r2SCAN run on Zr2BSe in R-3m, #166 finished: colour parameter L* = 68, a* coordinate in CIELAB color space = 3, CIELAB b* = 0.00, chroma C* = 3
r2SCAN run on Mn2Dy in Cmcm, #63 (remark: 4f moments left out) finished: d(log moment)/d(log volume) = 0.74, bulk modulus B = 54.5 GPa; vs experiment: Mn2Dy (C15, Fd-3m): bulk modulus 63.2 GPa
r2SCAN run on ZnCoSc2C in P4/mmm, #123 finished: mean atomic volume = 15.0 A^3/atom
r2SCAN run on Pt8CaP2 in C2/m, #12 finished: Ca 3d PDOS at E_F (states/eV/Ca atom) = 0.12, Pt 5d PDOS at E_F (states/eV/Pt atom) = 0.43, P 3p PDOS at E_F (states/eV/P atom) = 0.23
r2SCAN shifted to the HSE06 gap run on Zn3Ti2O7 in Cmc21 finished: refractive index n along [100] at λ = 589 nm = 2.32, refractive index n along [010] at λ = 589 nm = 2.33, refractive index for 589 nm light polarised parallel to the c-axis = 2.34
r2SCAN run on AlMo5Nb6 in Immm, #71 finished: Nb 4d PDOS at E_F (states/eV/Nb atom) = 0.48, Mo 4d PDOS at E_F (states/eV/Mo atom) = 0.48, Al 3p PDOS at E_F (states/eV/Al atom) = 0.25
r2SCAN run on MnV3Nb2 in R-3m, #166 finished: ρλ figure of merit along the worst transport axis = 19.1 ×10⁻¹⁶ Ω m²
r2SCAN run on RuY2F2 in I4/mmm, #139 finished: Y 4d PDOS at E_F (states/eV/Y atom) = 0.30, Ru 4d PDOS at E_F (states/eV/Ru atom) = 0.15, F 2p PDOS at E_F (states/eV/F atom) = 0.014